Simulation summary

crystal; space group; case; method; result
TaS2; -; isolated sheet, two layers, parallel, S over S; DFT-LDA; near-Fermi-level density of states (DOS, window half-width ≈ 0.2 eV) 0.783 states/eV per atom
Rb2Pb2AsBi; P3m1; -; DFT (PBEsol); volume 38.0 Å3/atom
LuScMn2Ru2Si2Ge2; P2; 2 + 2 superlattice; DFT (PBEsol); enthalpy of formation -0.62 eV atom⁻¹
Ni4SnBiSb2; Pmm2; 1 + 1 superlattice; DFT (PBEsol); volume 16.7 Å3/atom